Simulation summary

Calculations on LaYO$_{3}$ (space group P3m1) (+2% axial strain in the [11$\bar{2}$0] direction) with PBEsol yield a lattice constant a of 3.760 Å, a lattice constant c of 5.899 Å, a density of 6.240 g/cm³, a mean distance to the nearest neighbour of 2.300 Å, a shortest distance from La to its first shell of neighbours of 2.324 Å and a longest distance from La to its first shell of neighbours of 2.607 Å.